[r2SCAN+rVV10 with HSE06 band edges] cubic CuI(110)/hexagonal MoTe2(0001) stack, lattice match 2: valence offset (film less substrate) = -0.448 eV, conduction offset (film less substrate) = 0.899 eV
[r2SCAN+rVV10] ZnV2O6(001) on a BaAu2O4(110) substrate, lattice match 2: work of separation = 0.845 J/m², shortest distance across = 1.70 Å, interface dipole = 0.191 eV
[r2SCAN+rVV10 with HSE06 band edges] F-43m GaP(110) on I-42d CaGeN2(110), fit 2: valence offset (film less substrate) = 0.869 eV, conduction offset (film less substrate) = -0.928 eV
[r2SCAN+rVV10] CoSi2(110) on a Ga7Te10(01-12) substrate (remark: this method failed a lab check: work of separation): work of separation = 1.10 J/m²
[r2SCAN+rVV10 with HSE06 band edges] Ba3Nb2O8(0001)/hexagonal MoTe2(0001) stack: valence offset (film less substrate) = -0.992 eV, conduction offset (film less substrate) = 3.99 eV
[DFT (r2SCAN)] Ta3SiN4 (#221): net moment = 0.00 μB per atom
[r2SCAN+rVV10] KDyS2(10-14) on a cubic CdS(110) substrate: work of separation = 0.710 J/m², shortest distance across = 2.61 Å, interface dipole = -1.61 eV
[r2SCAN+rVV10] Ta(110) on a BeTe(110) substrate: shortest distance across = 2.52 Å, interface dipole = 0.658 eV